{"compound": "strontium metatantalate", "space_group": "C2/m, No. 12", "system": "(100)-plane biaxial strain: +1%", "method": "r2SCAN", "electron effective mass [electron masses]": 1.16}
{"compound": "ZnAg2SiSe2Te2", "space_group": "C2, No. 5", "system": "uniaxially strained by -1% along [100]", "method": "r2SCAN", "electron effective mass [electron masses]": 0.11}
{"compound": "germanium diselenide", "space_group": "I-42d, No. 122", "system": "(001)-plane biaxial strain: +0.8%", "method": "rVV10", "remark": "doubtful: it relaxed to a cell whose proportions differ from the given one's by over 8%", "electron effective mass [electron masses]": 0.51}
{"compound": "MgC2", "space_group": "P42/mnm", "system": "+1.5% biaxial strain in the (100) plane", "method": "HLE17", "electron effective mass [electron masses]": 0.51}
{"compound": "Hg3Be4S6Se", "space_group": "R3m, No. 160", "method": "PBEsol", "electron effective mass [electron masses]": 0.15}
{"compound": "C18H4F4N4S4", "space_group": "P-1, No. 2", "system": "at p = 3 GPa", "method": "r²SCAN+D3(BJ)", "remark": "doubtful", "electron effective mass [electron masses]": 1.48}
{"compound": "SrGe2I6", "space_group": "C2/m, No. 12", "system": "(001)-plane biaxial strain: +2%", "method": "mBEEF", "electron effective mass [electron masses]": 0.56}
{"compound": "HfCa3Sr3O8", "space_group": "C2/m, No. 12", "system": "uniaxially strained by +1% along [001]", "method": "PBEsol", "electron effective mass [electron masses]": 0.67}
{"compound": "Li2AuTaSe2S2", "space_group": "Fmm2", "method": "PBEsol", "electron effective mass [electron masses]": 0.34}
{"compound": "KCaSbBr2Cl4", "space_group": "C2", "method": "LDA", "remark": "doubtful", "electron effective mass [electron masses]": 1.45}
{"compound": "NiAs-type barium oxide", "system": "(10-10)-plane biaxial strain: -1%", "lab value": "unstrained BaO (phase not stated): electron mass 0.59 m_e (600 K, Hall mobility)", "method": "LDA", "remark": "doubtful", "electron effective mass [electron masses]": 0.49}
{"compound": "C16H10ZnN4O2", "space_group": "P-1, No. 2", "system": "uniaxial ε_[100] = +2.4%, ε⊥ = 0", "method": "rVV10", "remark": "doubtful", "electron effective mass [electron masses]": 4.74}
{"compound": "CdBa2S3", "space_group": "P-3m1, No. 164", "method": "GLLB-SC", "electron effective mass [electron masses]": 0.36}
{"compound": "Cs3NaSe4", "space_group": "Immm", "system": "on the lattice of Cs3NaTe4", "method": "PBEsol", "electron effective mass [electron masses]": 0.49}
{"compound": "Mg6TiO8", "space_group": "Fm-3m", "system": "+1% uniaxial strain along [001]", "method": "LAK", "remark": "doubtful", "electron effective mass [electron masses]": 3.17}
{"compound": "Au3La3Sb2AsH3", "space_group": "R3, No. 146", "method": "HSE06", "electron effective mass [electron masses]": 0.27}
{"compound": "Sr3BaSeTe3", "space_group": "Amm2, No. 38", "system": "(010)-plane biaxial strain: +2%", "method": "HSE06", "remark": "doubtful", "electron effective mass [electron masses]": 0.37}
{"compound": "strontium metaniobate", "space_group": "P-31m, No. 162", "system": "-2.4% biaxial strain in (0001), no Poisson relaxation", "method": "vdW-DF2", "electron effective mass [electron masses]": 1.40}
{"compound": "C12O12Ru4S4", "space_group": "I-43m", "system": "at 4.5 GPa", "method": "HSE06", "electron effective mass [electron masses]": 2.15}
{"compound": "BiCsSSe", "space_group": "R3m, No. 160", "method": "TASK", "electron effective mass [electron masses]": 0.28}
{"compound": "C3Cl3N3", "space_group": "C2/c, No. 15", "method": "LDA", "electron effective mass [electron masses]": 2.20}
{"compound": "Cd3GeS3Te", "space_group": "Amm2, No. 38", "method": "GLLB-SC", "electron effective mass [electron masses]": 0.40}
{"compound": "HgMgTe2", "space_group": "Pmn21, No. 31", "method": "vdW-DF2", "electron effective mass [electron masses]": 0.06}
{"compound": "NaLaSrSTe2", "space_group": "Cmcm, No. 63", "method": "r2SCAN", "electron effective mass [electron masses]": 0.53}